{"compound": "Hf₂Se₃Te", "space_group": "C2/m", "system": "neutral missing selenium atom (site 1 of 3), 24-atom cell, from the pure elements", "method": "MACE-MPA-0 (machine-learned potential)", "remark": "doubtful: it includes the strain energy of another functional's geometry", "energy of formation [eV]": 3.10}
{"compound": "MnCoCaGe₂", "space_group": "I4̄m2", "system": "neutral germanium antisite on the manganese site, 25-atom cell, from the pure elements", "method": "DFT-PBEsol", "energy of formation [eV]": 1.15}